Calculated properties

## SnPb2SSe2 in No. 164
AM05 results
remark: without LO-TO splitting
highest zone-center phonon frequency: 207 cm⁻¹

## GaNiPtRh in No. 216
GGA-PBEsol results
remark: without LO-TO splitting
highest zone-center phonon frequency: 216 cm⁻¹

## B4P3As in I-42m
GGA-PBEsol results
remark: without LO-TO splitting
highest zone-center phonon frequency: 802 cm⁻¹

## Pb6Mg2TeSSe6 in I4mm
SevenNet-0 (machine-learned potential) results
remark: without LO-TO splitting
highest zone-center phonon frequency: 244 cm⁻¹

## AlAuSe2 in No. 122
SevenNet-0 (machine-learned potential) results
remark: without LO-TO splitting
highest zone-center phonon frequency: 314 cm⁻¹

## Zr2HfGeS8 in No. 21
MACE-MPA-0 (machine-learned potential) results
remark: without LO-TO splitting
highest zone-center phonon frequency: 364 cm⁻¹

## Fe4PtNi5 in C2/m
EAM (force field) results
remark: without LO-TO splitting
highest zone-center phonon frequency: 299 cm⁻¹

## CoPt2Cu3 in Pmmm
r²SCAN results
remark: without LO-TO splitting
highest zone-center phonon frequency: 233 cm⁻¹